Simulation summary

amorphous Al2O3 with 7.2 OH per nm², reaction C3H7Cl2OSi* + H* → C3H8Cl2OSi at a full inhibitor layer of trichloro(propyl)silane (bound by Si(nPr)Cl3 + H* → SiC3H7Cl2* + HCl; 2.7 per nm²), 1.11 nm² cell | r2SCAN+rVV10 (remark: one patch of a glass that a learned potential made; the slab has a lower form) | Bader charge of the reacting Al atom at the transition state: 2.59 e | Bader charge of the reacting H atom at the transition state: 0.64 e